{"formula": "ZnTe", "sg": "P6222", "xc": "GW (G0W0@PBE)", "theoretical band gap [eV]": 0.85, "experiment": "ZnTe (F-43m): band gap = 2.26 eV (bulk)"}